Simulation summary

compound  symmetry  theory  temperature coefficient of the phonon-limited resistivity at 300 K (r2SCAN, with any spin-orbit correction) [% per K]
Ti3Ta2B6  Cmmm  Ziman's formula (on r2SCAN's electron-phonon coupling, with PBEsol's spin-orbit correction)  0.487
Hf2Ti2C3  C2/m  Ziman's formula (on r2SCAN's electron-phonon coupling, with PBEsol's spin-orbit correction)  0.478